Within DFT-PBEsol, Hf2ZrCN2 (space group P3m1) is found to have a formation energy per atom of -1.6 eV atom⁻¹.
Pd$_2$Si (space group Fm$\bar{3}$m, #225) was studied in MACE-MPA-0 (machine-learned potential), where its formation energy per atom equals -0.6 eV atom⁻¹. In the lab, Pd2Si (P-62m) shows a formation enthalpy of -240.2 kJ/mol, or -0.8297 eV/atom.
AgCuIn$_2$ (space group Pmm2, #25) was studied in MACE-MPA-0 (machine-learned potential), where its formation energy per atom equals 0.1 eV atom⁻¹.
GaAl$_2$N$_2$As (space group I$\bar{4}$m2, #119) was studied in DFT-r2SCAN (remark: doubtful: it includes the strain energy of another functional's geometry), where its formation energy per atom equals -0.6 eV atom⁻¹.